DFT results

crystal, symmetry, case, method, "bandgap of the input band structure (HSE06 with spin-orbit coupling, negative if the bands overlap) [eV]"
LuCuTe2, R3m, -, r2SCAN's bands fitted to HSE06's (with spin-orbit coupling), 0.71
Y2Cl3, C2/m, -, r2SCAN's bands fitted to HSE06's (with spin-orbit coupling), 1.22
delafossite CuNbN2, -, "temperature: 600, bands: hse06, doping: 21", r2SCAN's bands fitted to HSE06's (with spin-orbit coupling), 1.12